DFT results

* hexagonal Fe3As (No. 194), (0001) surface, film thickness 6.3 Å: r²SCAN average distance from each atom to its closest neighbor 2.564 angstrom, height difference between the highest and lowest nuclei in the film 4.735 angstrom, minimum distance between any two atoms 2.509 angstrom
* orthorhombic SrPdNiGa5 (No. 44), (010) surface, film thickness 10.7 Å: r²SCAN average distance from each atom to its closest neighbor 2.514 angstrom, height difference between the highest and lowest nuclei in the film 9.650 angstrom, minimum distance between any two atoms 2.256 angstrom
* La5RuSn2, (010)-oriented film, ~12 Å thick, indexed on the ordered crystal's axes, outermost La replaced by Y: GGA-PBEsol average distance from each atom to its closest neighbor 2.930 angstrom, out-of-plane distance between the outermost atoms 10.66 angstrom, first-neighbor distance from a substitutional site to the film's host atoms 2.658 angstrom
* tetragonal TaMn5Al4 (No. 123), (101) surface, film thickness 11.7 Å: GGA-PBEsol average distance from each atom to its closest neighbor 2.512 angstrom, height difference between the highest and lowest nuclei in the film 11.32 angstrom, minimum distance between any two atoms 2.426 angstrom